Computed values

We ran DFT (PBE) on hexagonal FeDySb3 in No. 194 and found that its E_f is -0.15 eV/atom. When trigonal ordered Ge0.8125Si0.1875 in No. 156 is calculated with DFT (PBEsol), the mean atomic volume is 22.2 Å³ per atom.